First-principles data

At the transition-state theory on optB88-vdW//r2SCAN+rVV10 level, MoOCl4 adsorbed on a full inhibitor layer of butanal (bound by butanal → C4H7O* + ½ H2; 5.9 per nm²), less one molecule per cell, on clean Mo(110) surface (1.54 nm² surface unit cell) (remark: not checked against measurements; it binds more strongly between the inhibitors; the adsorbed precursor is ionized, so this holds only at about one per cell; with estimated vibrations) shows an activation energy for molecular desorption from the Arrhenius equation at 400 °C of 1.67 eV, a decadic logarithm of the molecular desorption rate constant in s⁻¹ at 250 °C of 0.5, a decadic logarithm of the molecular desorption rate constant in s⁻¹ at 400 °C of 4.1 and a decadic logarithm of the molecular desorption rate constant in s⁻¹ at 550 °C of 6.4.

According to HISS, a Si₂Ge≡Ge• centre near the SiO2/relaxed Si0.75Ge0.25(001) interface (located in Si0.75Ge0.25, interface 1 at a distance of 1.4 Å) (remark: one site in one model; the same calculation in HSE06 failed its lab check on Si and SiC) has a trap energy E_T − E_V for the +1/0 transition, with respect to the Si0.75Ge0.25 valence band of 0.28 eV and a trap energy E_T − E_V for the 0/-1 transition, with respect to the Si0.75Ge0.25 valence band of 1.09 eV.

According to DD-PBE0, interstitial O in amorphous In-Ga-Zn oxide (In:Ga:Zn = 1:1:2) (at a site where it rests at charge 0 as a peroxide ion, with O bonded to Ga at 2.13 Å, Zn at 2.16 Å, In at 2.22 Å, and O bonded to Ga at 1.91 Å, Zn at 2.10 Å, Zn at 2.11 Å) (remark: a learned potential made the glass; not checked against measurements, and a related check on crystals missed; one site in one model; includes a lasting rearrangement of the glass) has a charge-state transition level (0/2−) under the CBM of 1.33 eV and a charge-state transition level (0/2−) referenced to the VBM of 2.06 eV.

According to r2SCAN+rVV10 with PBEsol's Born charges and ε∞, perovskite-phase BaTiO3 (epitaxial (001) film at -2% misfit strain, P4mm symmetry, a_pc ≤ b_pc, single-domain state at 0 K, strain held fixed) (remark: this method missed its lab check; the cell is polar, so this may be a frozen ferroelectric's response; r2SCAN+rVV10 missed a lab check of how strain shifts anatase's soft mode) has a P_ind normal to the film (E = 1 MV/cm, softer sense) of 1.82 μC/cm² and a capacitive energy density at 1 MV/cm (E ⊥ film plane, softer bias direction) of 0.91 J/cm³.

According to r2SCAN, the complex formed by a N vacancy and Al incorporated on the Si sublattice in β-N4Si3 (lowest-energy structure taken separately for each charge) (remark: not checked against measurements) has a charge-state transition level (0/1−) referenced to the VBM of 2.91 eV, a dε(0/-1)/dP, referenced to the VBM of 13 meV/GPa and a pressure derivative of the (0/-1) level depth below the conduction-band minimum of 2 meV/GPa.

At the CCSD(T)//ωB97X-D3(BJ) level, the gas-phase dissociation MeCH=NH → CH3CNH + H (parent molecule: ethanimine) (remark: not checked against measurements) shows a bond dissociation energy at 0 K of 4.06 eV.

At the r2SCAN+rVV10 level, an N atom (in C6H18HfN3; bonded to 2 C and Hf, and to Rh of the surface; one of 2 alike) of the adsorbed product of the step Hf(NMe2)4 → Hf(NMe2)3* + NMe2* on clean Rh(111) surface (1.01 nm⁻² coverage) (remark: the product may have lower forms) shows an interatomic distance between bonded N and C atoms of 1.46 Å, an interatomic distance between bonded N and Hf atoms of 2.13 Å, an interatomic distance of the N-Rh bond (adsorbate to substrate) of 2.23 Å and a height relative to the topmost heavy atom of the surface before adsorption of 2.4 Å.

According to HSE06 on r2SCAN geometries, an O atom (bonded to 1 In and 3 Zn at 1.84 to 2.54 Å) in a-In-Zn-O (cation ratio In:Zn = 1:5) (non-defective cell, melt-quench realization 2) (remark: such values missed their lab check; a learned potential made the glass) has a ¹⁷O quadrupolar coupling constant C_Q of -2.56 MHz.

At the transition-state theory on ωB97M(2)//PBE0-D3(BJ) level, the gas-phase reaction SiH2(NEt2)2 + HF → SiH2F(NEt2) + HNEt2 (remark: not checked against measurements; the barrier from the reactants' complex may be much higher) shows a decadic logarithm of the rate per molecule (s⁻¹) at T = 200 °C with 100 Pa of the co-reactant of 0.9, a decadic logarithm of the rate per molecule (s⁻¹) at T = 300 °C with 100 Pa of the co-reactant of 1.1 and a decadic logarithm of the rate per molecule (s⁻¹) at T = 400 °C with 100 Pa of the co-reactant of 1.2.

At the r2SCAN level, Nb incorporated on the Al sublattice in corundum (Al2O3) (lowest-energy structure taken separately for each charge) (remark: the supercell may bias an open shell's anisotropy; not checked against measurements) shows an algebraically smallest eigenvalue of P_ij, the elastic dipole tensor, in the +1 charge state with E_F at the valence-band edge (positive if the crystal expands) of 11.7 eV, an intermediate principal double-force moment of the defect (elastic dipole, positive = expansive), charge +1, Fermi level at the top of the valence band of 14.3 eV and a highest elastic dipole principal value for the defect with charge +1, Fermi level at the top of the valence band (expansion positive) of 19.1 eV.

At the rev-vdW-DF2//r2SCAN+rVV10 level, SnCl4 adsorbed on Si(100)-(2×1), with one OH and one H on each dimer, and every OH on the same side of the row (coverage 0.85 per nm², reacted: split into SnCl3 (on Si) and Cl (on Si), 1 Sn-Cl bond opened) (remark: not checked against measurements; other products may be lower) shows a reactive adsorption energy from the gas (negative if exothermic) of -1.46 eV.

According to ωB97M-V//ωB97X-D3(BJ), gaseous MoCl3I has a ground-state spin multiplicity (2S+1) of 3.